formula  symmetry  case  functional  net μ_spin per cell [Bohr magnetons]  largest local magnetic moment (spin contribution) [Bohr magnetons]
Ni2CaP2O8  #148  neutral missing Ca atom (VCa), 52-atom cell  r2SCAN meta-GGA  2  1.788
Rb2OsF2Cl4  C2/m  neutral F interstitial, 36-atom cell  r2SCAN+D3(BJ)  9  1.264